First-principles data

| compound | system | functional | remark | drop in κ_lat at room temperature [%] | defect contribution to the thermal resistivity at room temperature [m K/kW] |
|---|---|---|---|---|---|
| ZB GaAs | interstitial C atom, neutral defect with 2 unpaired electrons, concentration 1 × 10²⁰ cm⁻³ | PBEsol (partly with r2SCAN force constants) + T-matrix and Boltzmann transport | the same calculation in r2SCAN missed its lab check; leaves out scattering by the defect's spin or reorientation; from a small supercell, whose images affect the defect strongly | 42 | 20 |